Ag3NbSeTe3 in R3m / PET-OMAD-S (machine-learned potential) / elastic tensor component C44: 14.24 GPa / isotropic Poisson ratio (VRH): 0.293 / longitudinal wave speed cL in a polycrystal: 2.516 km s⁻¹ / aggregate shear-wave velocity VS: 1.360 km s⁻¹ / ΘD (elastic): 144.4 K
tetragonal intermetallic SrAu2Zn2 in I4/mmm / MACE-MPA-0 (machine-learned potential) / elastic tensor component C44: 20.72 GPa / isotropic Poisson ratio (VRH): 0.380 / longitudinal wave speed cL in a polycrystal: 2.906 km s⁻¹ / aggregate shear-wave velocity VS: 1.278 km s⁻¹ / ΘD (elastic): 153.1 K